Simulation summary

Within r2SCAN with spin–orbit coupling, electrons in HgAsP (P3m1) (remark: The undoped crystal's own electrons and holes change the coefficient by 10 μV/K or more up to 10¹⁸ per cm³ at 600 K and up to 10¹⁹ at 900 K, and the second set's often at heavier doping and lower temperature too. Those values hang on the gap, and on giving electrons and holes the same relaxation time. r2SCAN usually makes a gap too narrow. HSE06 gives these bands a gap of 0.61 eV) is found to have a S at carrier concentration 1e+18 cm⁻³ and T = 900 K of -152 μV K⁻¹, a S at carrier concentration 1e+19 cm⁻³ and T = 900 K of -276 μV K⁻¹, a S at carrier concentration 1e+20 cm⁻³ and T = 900 K of -232 μV K⁻¹ and a S at carrier concentration 1e+21 cm⁻³ and T = 900 K of -100 μV K⁻¹.
RbSr2Nb3O10 (P4/mmm) was studied in DFT-HSE06, where its ε$_{∞}$ equals 3.93, its refractive index equals 1.98, its birefringence Δn equals 0.124, its normal-incidence reflectivity from ε$_{∞}$ equals 0.109 and its electronic polarizability equals 27.8 Å³ per formula unit.